{"compound": "Al2O3", "space_group": "R-3c", "system": "corundum-type structure, in tension along [2-1-13], other stresses relaxed", "method": "RPBE", "tensile Cauchy stress σ at a strain of 10% [GPa]": 19.5, "tensile Cauchy stress σ at a strain of 12.5% [GPa]": 15.6}
{"compound": "aluminum nitride (AlN)", "space_group": "P63mc", "system": "ordered alloy with P substituting for 1 of 8 N atoms, wurtzite structure, neutral Al8N7P cell of symmetry P3m1, in tension along [0001], other stresses relaxed", "method": "r2SCAN meta-GGA", "tensile Cauchy stress σ at a strain of 1% [GPa]": 3.04, "tensile Cauchy stress σ at a strain of 2.5% [GPa]": 7.66, "tensile Cauchy stress σ at a strain of 5% [GPa]": 15.2, "tensile Cauchy stress σ at a strain of 7.5% [GPa]": 22.2, "tensile Cauchy stress σ at a strain of 10% [GPa]": 27.8, "tensile Cauchy stress σ at a strain of 11.2% [GPa]": 29.8}
{"compound": "silicon (Si)", "space_group": "Fd-3m", "system": "ordered alloy with As substituting for 1 of 16 Si atoms, neutral Si15As cell of symmetry F-43m, in tension along [111], other stresses relaxed", "method": "RPBE", "tensile Cauchy stress σ at a strain of 1% [GPa]": 1.31, "tensile Cauchy stress σ at a strain of 2.5% [GPa]": 3.26, "tensile Cauchy stress σ at a strain of 5% [GPa]": 6.62, "tensile Cauchy stress σ at a strain of 7.5% [GPa]": 9.77, "tensile Cauchy stress σ at a strain of 10% [GPa]": 12.3, "tensile Cauchy stress σ at a strain of 12.5% [GPa]": 13.8}
{"compound": "gallium arsenide (GaAs)", "space_group": "F-43m", "system": "under a constant hydrostatic pressure of 8 GPa, in tension along [111], other stresses relaxed, stress and strain counted from the hydrostatic state", "method": "r2SCAN meta-GGA", "tensile Cauchy stress σ at a strain of 15% [GPa]": 20.4, "tensile Cauchy stress σ at a strain of 17.5% [GPa]": 21.9, "tensile Cauchy stress σ at a strain of 20% [GPa]": 22.5, "tensile Cauchy stress σ at a strain of 21.4% [GPa]": 22.6, "tensile Cauchy stress σ at a strain of 22.5% [GPa]": 22.5, "tensile Cauchy stress σ at a strain of 23.8% [GPa]": 22.2}